{"formula": "CsScS2", "sg": "C2/c", "xc": "r2SCAN meta-GGA", "mean distance d_avg of the 4 nearest atoms from the Sc site [Å]": 2.444}
{"formula": "CdScGaSe2Te2", "sg": "C2", "xc": "r2SCAN meta-GGA", "mean distance d_avg of the 4 nearest atoms from the Sc site [Å]": 2.693}
{"formula": "AgHg2ScSe3S", "sg": "Cm", "xc": "r2SCAN meta-GGA", "mean distance d_avg of the 4 nearest atoms from the Sc site [Å]": 2.550}